Calculated properties

DFT (PBEsol) run on LaCuO3 (R-3c), -0.5% biaxial strain in the (0001) plane finished: D(E) averaged from about 0.2 eV below to about 0.2 eV above E_F = 0.257 states/eV per atom, E_strain = 0.596 meV per atom, average in-plane normal stress (+ tensile, − compressive) = -1.341 GPa
OFR2 run on Ba2Zn3 (R-3m, rhombohedral) finished: D(E) averaged from about 0.2 eV below to about 0.2 eV above E_F = 1.122 states/eV per atom